Simulation summary

Compound & Case & Theory & d$_{min}$(Si_ads-W_surf) [angstrom] \\
\hline
SiF2 adsorbed on bare W(110) & coverage 0.88 per nm², intact & vdW-DF2 & 2.57 \\